First-principles data

formula, symmetry, system, theory, remark, result
SrBe2As2, I4/mmm, -, DFT-PBEsol, -, mean electron effective mass 0.59 m_e
ZrTiMoPd, F-43m, -, MS-PBEl, -, formation energy -0.39 eV/atom
YScS2, Cm, -, DFT-HSE06, -, volume 19.4 Å³/atom
B4N3P, Cm, "-1.5% equibiaxial strain in (001), other strain components zero", DFT-PBEsol, -, "energy relative to the unstrained cell 8.063 meV/atom; mean in-plane stress, positive in tension -12.09 GPa"
TiNbGe, Pmm2, -, DFT-r2SCAN, doubtful, Drude plasma energy (mean over directions) 3.389 eV
LaLuCu2O2S2, P4mm, -, MACE-MPA-0+D3(BJ) (machine-learned potential), -, shear modulus (Hill average) 30.80 GPa; Young's modulus (Hill average) 83.61 GPa; elastic constant C11 179.7 GPa; elastic constant C12 50.89 GPa; elastic constant C13 66.12 GPa; elastic constant C33 153.4 GPa
Sr2RuRhSi2, P-4m2, -, PET-MAD-S 1.6 (machine-learned potential), -, shear modulus (Hill average) 43.11 GPa; Young's modulus (Hill average) 101.2 GPa; elastic constant C11 149.1 GPa; elastic constant C12 40.13 GPa; elastic constant C13 23.39 GPa; elastic constant C33 54.62 GPa
Au2HgGeS2Te2, Fmm2, -, r²SCAN-L, -, volume 27.7 Å³/atom
BS (boron monosulfide), Fm-3m, -, r²SCAN+rVV10, -, density of states within about 0.2 eV of the Fermi level 0.256 states/eV per atom; mean Fermi velocity 13.89 10⁵ m/s; energy relative to the R3m structure 1249 meV/atom
BaPtZnIn, R3m, +1.5% uniaxial strain along [0001], DFT-HSE06, -, volume 27.1 Å³/atom
Mn6Se4TeS, Cm, -, vdW-DF2, doubtful: it includes the strain energy of another functional's geometry, formation energy -0.39 eV/atom
HgSc4As4Se, R3m, uniaxial strain ∥ [11-20]: +3%, SevenNet-l3i5 (machine-learned potential), -, "energy relative to the unstrained cell 0.444 meV/atom; uniaxial stress, positive in tension 0.021 GPa"
ordered Ta0.8Nb0.2N, P-6m2, -, DFT-PBEsol, -, lowest optical phonon at the zone centre (negative if imaginary) 89.26 cm⁻¹
SrIr2In2, I4/mmm, -, AM05, -, density of states within about 0.2 eV of the Fermi level 0.459 states/eV per atom
Zr3S3Se2Te, P3m1, -, DFT (LDA), -, density of states within about 0.2 eV of the Fermi level 0.195 states/eV per atom; shear modulus (Hill average) 26.01 GPa; Young's modulus (Hill average) 63.76 GPa; elastic constant C11 116.7 GPa; elastic constant C12 24.39 GPa; elastic constant C13 12.56 GPa
Ti2MoCu, P4/mmm, fixed Ti2MoAl cell, DFT-r2SCAN, -, mean distance to the nearest neighbour 2.739 Å; mean distance from the Cu site to its 14 nearest neighbours 2.955 Å